{"compound": "tetragonal CsInF2Cl2", "space_group": "P4/mmm", "method": "RS-DDH", "strong-absorption onset (α = 10 μm⁻¹) [eV]": 7.725, "power reflection coefficient at 589 nm [%]": 4.561, "refractive index n (λ = 589 nm)": 1.543, "imaginary refractive index (589 nm)": 0.000, "refractive index n (λ = 193 nm)": 1.697, "imaginary refractive index (193 nm)": 0.000}